Computed values

| compound | space group | case | method | remark | result |
|---|---|---|---|---|---|
| GaAs | F-43m, No. 216 | boron replacing gallium at the arsenic core of the Lomer edge dislocation, Burgers vector 1/2⟨110⟩, line along ⟨110⟩, glide plane (001), core structure: 5/7 ring, one defect per 16.0 Å of line | r2SCAN meta-GGA | the crystal between the cell's cores is strongly sheared | d_NN(B) at the dislocation core, q = 0 2.09 angstrom; Löwdin Q(B), core site, charge state 0 -0.42 e; separation between the most favourable binding site and the centre of the dislocation core in charge state 0 5.6 angstrom; excess Voronoi cell volume in the defect-free core at its preferred segregation site (charge state 0) -8.6 % |
| Cl at the Σ5 (210)[001] symmetric tilt grain boundary in fcc Au | - | one solute atom per 0.76 nm² | GGA-PBEsol | the same calculation in r2SCAN missed its lab check | segregation energy at the preferred site with respect to the substitutional position in bulk Au (negative = exothermic) -0.86 eV |
| monoclinic ZrO₂ | P2₁/c, No. 14 | (Si(Zr) + Cl(O)) complex, lowest formation energy configuration for each q | DD-r2SCAN | not checked against measurements | ΔV_rel (q = -1, E_F = E_V) 5.9 Å3; relaxation volume ΔV_rel of the -1 charge state, Fermi energy at the conduction band edge 5.6 Å3; ∂E^f/∂ε_biax, (001) plane, tensile ε > 0, q = -1, E_F = VBM -80 meV/%; strain derivative of the defect formation energy under uniaxial tension along [100], charge state -1, Fermi level at the VBM -36 meV/% |
| the reaction WH2Cp2* + O* → WH2(cyclo[CCHCHCHCH])(Cp)* + OH* on W(110) | - | - | r2SCAN+rVV10//rev-vdW-DF2 | the same calculation in rev-vdW-DF2 missed its lab check; an adsorbate's ring lies on the surface, and has nearly left its metal | E_act vs. separately adsorbed reactants 1.61 eV |
| α-cristobalite SiO₂(101) terminated by 4.9 non-geminal single silanol groups per nm² | - | reaction O-W(NtBu)2(NMe2)* + O3 → O-W(NtBu)2(NMeCH2-OOOH)* (oxidant's insertion; following O-H* + W(NtBu)2(NMe2)2 → O-W(NtBu)2(NMe2)* + HNMe2; the grafted W is bonded to one O of the surface), 1.63 nm² surface cell | r2SCAN+rVV10 | - | transition-state interatomic distance of the C–O bond made in the reaction 3.25 angstrom; transition-state interatomic distance of the H–O bond made in the reaction 1.29 angstrom; transition-state interatomic distance of the C–H bond broken in the reaction 1.28 angstrom; lower bound on the magnitude of the imaginary frequency at the transition state 697 cm⁻¹ |
| 4H-SiC | - | (P(Si) + Mg(Si)) complex, 4H polytype, charge +1, spin 1, on the quasi-cubic site of Si and the quasi-cubic site of Si, about C1 symmetry, nucleus: C with 3 Si at 1.85 to 1.87 Å and 1 Mg at 2.14 Å, 3.5 Å from the atom with the most spin | PBEsol on HSE06 geometries | - | isotropic ¹³C hyperfine coupling constant 10.2 MHz; axial component b of the carbon-13 hyperfine tensor (A∥ = a + 2b) 14.7 MHz; net spin within the atom's Voronoi cell 0.327 electrons |
| wurtzite AlN | P63mc | Ca on Al's site next to Zn on Al's site, charge 0, spin 1, about C1 symmetry, nucleus: Al with 4 N at 1.86 to 1.89 Å, 3.99 Å from the atom with the most spin | DD-PBE0 on HSE06 geometries | the isotropic part lacks core polarization | isotropic component of the aluminum-27 hyperfine interaction -13.5 MHz; b(²⁷Al) = (A_∥ − A_iso)/2 0.33 MHz |
| N(CH₃)₂* release from Mo((CH₃)₃CN)2(N(CH₃)₂)2* to form Mo((CH₃)₃CN)2(N(CH₃)₂)* on Mo(321) bearing a coadsorbed Al layer of 5.4 atoms per nm² | - | surface cell area 1.67 nm² | r2SCAN+rVV10//rev-vdW-DF2 | the same calculation in rev-vdW-DF2 missed its lab check on clean surfaces' barriers | E_TS − E_IS, with the adsorbed reactant as initial state 0.12 eV; apparent activation barrier, referenced to the gas-phase reactant -3.30 eV; ΔE_a,app (covered − clean), with gas-phase reference states 1.89 eV |